First-principles data

[VASP (HSE06)] 2:1 CN:P mixed monolayer on the carbon face of cubic (3C) SiC(111) strained by +1%: IE = 10.8 eV, electron affinity energy = 8.58 eV
[DFT-r2SCAN] tetragonal LaCo₂B₂ in I4/mmm, #139, (001) surface, spin-unpolarized: work function Φ = 1.94 eV